Simulation summary

Calculations on Ag2 Al2 S1 Se3 (space group C2) (+1.2% uniaxial strain parallel to [100]) with PBEsol yield an E(ε) − E(0) of 0.461 meV per atom and a uniaxial stress (+ tensile, − compressive) of 0.541 GPa.
Calculations on MgZn2O3 (space group P3m1) (+3% biaxial strain in the (0001) plane) with r²SCAN yield an E(ε) − E(0) of 16.71 meV per atom and an average in-plane stress (tensile positive) of 7.438 GPa.
Calculations on beryllium magnesium telluride (BeMg3Te4) (space group Cm) (uniaxial strain ∥ [010]: -1.5%, transverse dimensions constant) with r²SCAN yield an E(ε) − E(0) of 1.419 meV per atom and a uniaxial stress (+ tensile, − compressive) of -1.001 GPa.
With LDA, we obtain for K2TlCl3 (space group Immm) (+0.5% biaxial strain in the (100) plane) an E(ε) − E(0) of 0.193 meV per atom and an average in-plane stress (tensile positive) of 0.209 GPa.
With GFN1-xTB (tight binding), we obtain for gallium aluminum phosphide (GaAlP2) (space group R3m) (+1.5% isotropic strain within the (0001) plane) an E(ε) − E(0) of 4.554 meV per atom and an average in-plane stress (tensile positive) of 2.171 GPa.
Calculations on GeSi2 (space group Imma) (+1% uniaxial strain along [010], other dimensions held) with GFN1-xTB (tight binding) yield an E(ε) − E(0) of 1.002 meV per atom and a uniaxial stress (+ tensile, − compressive) of 1.402 GPa.
Calculations on MoPt4 intermetallic (space group I4/m) (+1% isotropic strain within the (001) plane) with MEAM (force field) yield an E(ε) − E(0) of 2.339 meV per atom and an average in-plane stress (tensile positive) of 2.417 GPa.
Calculations on CdGa2O4 (space group P-42m) (+2.4% biaxial strain in the (001) plane, other dimensions held) with r²SCAN yield an E(ε) − E(0) of 10.95 meV per atom and an average in-plane stress (tensile positive) of 4.993 GPa.